Simulation summary

At the r2SCAN+D4 level, GeH3Cl (Cmc21) shows a mean atomic volume of 16 A^3/atom.

According to r²SCAN, LiFe4AlO8 (R3m) has a net magnetic moment μ of 0.7 μB per atom. In experiments on Li(Fe0.8Al0.2)5O8 (alloy), the saturation moment per atom is 0.0886 μB (absolute saturation, 0 K).